First-principles data

Task: estimate the r2SCANh result for Bi₈ScIn₇O₂₄ (space group P1).
Answer: formation energy -1.64 eV per atom

Q: What does DFT (r2SCAN) give for GaSnO3 (space group P-31m)?
A: The calculated band gap is 2.05 eV.

Task: estimate the hybrid DFT (HSE06) result for RaInAlSe4 (space group P4/nbm).
Answer: calculated band gap 2.73 eV

Task: estimate the DFT (r2SCAN) result for MnGe₂ (space group I4/mcm).
Answer: calculated band gap 0.00 eV

Task: estimate the r2SCAN+D4 result for a neutral missing tellurium atom (v_Te) in Bi₄GeTe₇ (space group P3̄m1).
Answer: change of the net moment by a vacancy 0.00 μB

Task: estimate the DD-r2SCANH with spin-orbit coupling result for Bi₂O₂Se (space group I4/mmm).
Answer: excess of the least direct gap over the band gap by DD-r2SCANH 0.84 eV

Q: What does r2SCAN+rVV10 give for the (-211) surface of Si24Se47S (space group P1)?
A: The surface energy is 0.14 J/m².

Task: estimate the DFT (r2SCAN) result for a (210) slab of tetragonal Ta (space group P4₂/mnm).
Answer: surface energy 2.85 J/m²
In the lab, Ta (bcc, Im-3m) shows a mean surface energy of 2.8 J/m².